lithium hafnium chloride in R-3, -3% uniaxial strain along [11-20], other dimensions held by PET-OMat-S+D3(BJ) (machine-learned potential) => lowest optical phonon frequency at Γ (imaginary shown as negative) 88.55 cm-1
perovskite magnesium metagermanate by MACE-MPA-0 (machine-learned potential) => lowest optical phonon frequency at Γ (imaginary shown as negative) -57.60 cm-1